CsNaZr6Co2P4S4 (R-3m) by r2SCAN => E_f -1.43 eV atom⁻¹
ordered Ge0.5Si0.5(10-14) surface (R-3m) by r2SCAN => surface formation energy 1.33 J/m2
SnHf2 (Pnma) by r2SCAN => G-modulus 57 GPa, E 148 GPa
Ca4Ba3H12BrCl (P-6) by r2SCAN => E_f -0.92 eV atom⁻¹
AlPt9 (P-62m) by r2SCAN => D_calc 19.59 g cm⁻³, energy above the convex hull of competing phases 33 meV per atom, E_coh per atom 5.74 eV atom⁻¹, total DOS at the Fermi energy 1.26 per eV per atom
Al3Ga5GeO14 (R3) by r2SCAN => calculated smallest direct gap 4.01 eV
Zn5MgO6 (C2) by HSE06 => calculated smallest direct gap 2.80 eV, D_calc 5.20 g cm⁻³
La2TeO6 (P321) by r2SCAN => G-modulus 30 GPa, E 81 GPa
Hf3Ga2B4 (P-6m2) by r2SCAN => volume per atom 13.2 Å^3/atom
Rb2Cs4C32Te9 (Pmm2) by r²SCAN+rVV10 => D_calc 3.75 g cm⁻³, energy above the convex hull of competing phases 54 meV per atom, E_coh per atom 6.07 eV atom⁻¹, total DOS at the Fermi energy 0.13 per eV per atom
Ga2Co3Ge(001) surface (Pmma), slab: large by RPBE => *COOH adsorption energy ΔE from RPBE -0.22 eV, *HCOO adsorption energy ΔE from RPBE -0.76 eV, difference in adsorption energies ΔΔE_ads(COOH − HCOO) at the RPBE level 0.54 eV
Os4Mn5La7O24 (P1) by r2SCAN => E_f -2.50 eV atom⁻¹